At the B2GP-PLYP-D3(BJ)//ωB97X-D3(BJ) level, the gas-phase dissociative ionization e⁻ + Hf(NH2)2(NMe2) → Hf(NH2)(NMe2) + NH2⁺ + 2 e⁻ (remark: not checked against measurements) shows a thermodynamic threshold (T = 0 K) of 15.35 eV.
According to HSE, LiCo6Ge6 in P6/mmm (r2SCAN structure) has a specific Sharvin conductance, (0001) plane of 0.836 ×10¹⁵ S/m², a specific Sharvin conductance, (10-10) plane of 0.216 ×10¹⁵ S/m², a specific Sharvin conductance, (11-20) plane of 0.218 ×10¹⁵ S/m² and a specific Sharvin conductance, (10-11) plane of 0.469 ×10¹⁵ S/m².
At the binary-encounter-Bethe (BEB) theory on Hartree-Fock orbitals with an ωB97M-V threshold level, gaseous SnOF2 (name: difluorooxotin) (remark: not checked against measurements) shows a total ionization cross section at an incident electron energy of 100 eV of 6.37 Å², a total ionization cross section at an incident electron energy of 200 eV of 5.60 Å², a total ionization cross section at an incident electron energy of 500 eV of 3.58 Å² and a total ionization cross section at an incident electron energy of 1000 eV of 2.25 Å².
According to LAK with a full core hole on r2SCAN geometries, an O atom (neighbours Zn at 2.00 Å (which has 5 O), Zn at 2.03 Å (4 O), In at 2.11 Å (5 O), In at 2.19 Å (5 O)) in non-crystalline In–Ga–Zn oxide with [In]:[Ga]:[Zn] = 2:1:1 (quenched structure 4, no defects, broadening of 1 eV, energy axis shifted so the ZnO peak matches experiment) (remark: such values missed their lab check; a learned potential made the glass) has an O K-edge XANES onset energy at σ = 0.25 Mb of 531.27 eV, a centre of gravity of the oxygen K-edge X-ray absorption spectrum over 528–548 eV of 538.65 eV, an oxygen K-edge absorption peak energy (1st of 4 peaks) of 533.1 eV, an energy position of oxygen K-edge XANES peak 2 of 4 of 534.8 eV, an oxygen K-edge NEXAFS peak position (3rd peak out of 4) of 539.6 eV and an energy of the 4th of 4 peaks in the oxygen K-edge X-ray absorption spectrum of 543.6 eV.
At the rev-vdW-DF2//r2SCAN+rVV10 level, the removal of one surface atom as SiBr2(g) on Si(111):H (one H per top Si atom) after 2.6 nm⁻² of the H is displaced by Br (periodic surface cell, 1.15 nm² in area) (remark: not checked against measurements; an upper bound) shows an E_rem, lowest value among the sites found, any ligands sourced from the surface of 6.20 eV.
At the r2SCAN on HSE06 geometries level, an Al_{i} center in α-Al2O3 (charge +2, spin 1/2, about C3 symmetry, nucleus: Al with 3 O at 1.77 Å and 1 Al at 2.25 Å, with the most spin) (remark: this charge is never the stable one; the isotropic part lacks core polarization) shows an isotropic ²⁷Al HFCC of 1301 MHz and a b(²⁷Al) = (A_∥ − A_iso)/2 of 48.2 MHz.
According to harmonic transition-state theory on r2SCAN+rVV10//rev-vdW-DF2, the elementary step CH3CH* + O* → CH2CH* + OH* on Mo(111) (remark: the same calculation in rev-vdW-DF2 missed its lab check on barriers) has a log10 of the forward rate constant in site⁻¹ s⁻¹ at 200 °C and unit coverages of 3.2, a log10 of the forward rate constant in site⁻¹ s⁻¹ at 300 °C and unit coverages of 4.7, a log10 of the forward rate constant in site⁻¹ s⁻¹ at 400 °C and unit coverages of 5.8 and a log10 of the backward rate constant in site⁻¹ s⁻¹ at 300 °C and unit coverages of 6.1.
According to harmonic transition-state theory on RPBE//rev-vdW-DF2, the reaction Al(iPr-amd)(CH3)2* → Al(iPr-amd)(CH3)* + CH3* on Al-terminated θ-CuAl2(001) (iPr-amd: N,N'-diisopropylacetamidinate) (remark: the barrier may be too low, as DFT didn't follow the whole path) has a log10 of the backward rate constant in site⁻¹ s⁻¹ at 300 °C and unit coverages of 7.8 and a log10 of the reaction probability per incident gas molecule at 300 °C of -20.7.